With r2SCAN+rVV10, we obtain for La5Ge2Te2 (Cmce) a mass density of 6.53 g/cm³, a decomposition energy (negative if stable) of 58 meV atom⁻¹, a cohesive energy Ec of 5.11 eV/atom and a Fermi-level density of states of 0.82 per eV per atom. With r2SCAN+U, we obtain for Co2LiO4 (Imma) a heat of formation of -1.40 eV/atom. Calculations on Pt3Ta (Pmmn) with r2SCAN meta-GGA yield a mass density of 20.39 g/cm³, a decomposition energy (negative if stable) of -75 meV atom⁻¹, a cohesive energy Ec of 7.02 eV/atom and a Fermi-level density of states of 0.32 per eV per atom. Calculations on AlYI6 (Fdd2) with r2SCAN+rVV10 yield a mass density of 4.66 g/cm³, a decomposition energy (negative if stable) of 39 meV atom⁻¹ and a cohesive energy Ec of 3.24 eV/atom.